LAK on r2SCAN geometries gives a Zn atom (bonded to 5 O; 2.49 Å from the defect) at interstitial H (charge +1; as a hydroxyl; nearest metals Ga at 2.3 Å, Zn at 2.5 Å, Zn at 2.5 Å, In at 2.6 Å and Zn at 2.7 Å) in am-InGaZnO<sub>4</sub> (remark: such values missed their lab check; a learned potential made the glass) a ⁶⁷Zn quadrupolar coupling constant C_Q of 23.1 MHz.